[r²SCAN+rVV10] TiN/Al0.67Sc0.33N/TiN stack in short circuit ((0001)-oriented wurtzite film, Ti-terminated (111) electrodes), 8 cation planes thick, ordered alloy with zigzag chains of the rarer cation, rock-salt TiN strained to fit the film, abrupt single-domain model, with Ru in place of the metal of the electrode's first plane at its top interface, polarized toward the top interface, at the interface that the polarization points away from (remark: not checked against measurements; the electrode is strained by up to 5.6%): interfacial separation (outermost film cations to first electrode plane) = 2.46 angstrom, buckling of the first electrode layer = 0.08 angstrom, net Bader charge on the half of the electrode adjacent to the interface = 5.73 e/nm², mean Bader charge q_Bader of the film's outermost N = -2.18 e, maximum vertical offset Δz of the film's N from its outermost cations (positive toward the electrode) = 0.87 angstrom